DFT results

Q: What does DFT (PBE) give for ordered HgS0.5Se0.25Te0.25 (R3m)?
A: The atomic volume is 30.3 Å3/atom.

Task: estimate the DFT (PBE) result for AlFeNiPt (F-43m).
Answer: atomic volume 13.3 Å3/atom

Task: estimate the PET-OMat-S+D3(BJ) (machine-learned potential) result for HfS5SeZr2 (P3m1).
Answer: atomic volume 22.2 Å3/atom

Q: What does DFT (PBE) give for F10HfSn3 (Pmmm) (at 9 GPa)?
A: The atomic volume is 12.7 Å3/atom.